r²SCAN run on intermetallic MgIn2Sn [P4mm], (100) surface plane, MgIn-terminated, with InSn beneath finished: work function = 3.68 eV